Computed values

An O atom (bonded to 2 In and 2 Zn; 3.52 Å from the defect) at an O vacancy (charge 0; the missing O was bonded to 1 In, 2 Ga and 1 Zn; nearest metals Zn at 1.7 Å, Ga at 1.8 Å, Ga at 1.9 Å, In at 2.5 Å and Zn at 3.7 Å) in amorphous InGaZnO4 of low density (5.24 g/cm³) was studied in r2SCAN meta-GGA (remark: not checked against measurements; a learned potential made the glass; with the core hole its sign may differ), where its initial-state oxygen 1s core-electron binding energy minus its mean value in the film without defects equals 0.26 eV and its O 1s binding energy shift in the initial-state approximation, relative to the same atom without the defect equals 0.15 eV.